Simulation summary

When Ag2 Hf1 O6 S1 (No. 225) is calculated with DFT-HSE06, the lattice constant a is 7.456 Å, the density is 8.370 g/cm³, the mean distance to the nearest neighbour is 1.897 Å, the shortest distance from Hf to its first shell of neighbours is 2.068 Å and the longest distance from Hf to its first shell of neighbours is 2.068 Å.
When N1 Ti6 Y2 (No. 164) (pressurized to 4.5 GPa) is calculated with CHGNet 0.3.0 (machine-learned potential), the volume is 17 Å³ per atom.